DFT results

ωB97M-V//ωB97X-D3(BJ) predicts that the gas-phase dissociation SbCl2(OSiMe3)⁻ → SbCl2 + OSiMe3⁻ (remark: not checked against measurements) has a dissociation energy at 0 K of 2.54 eV.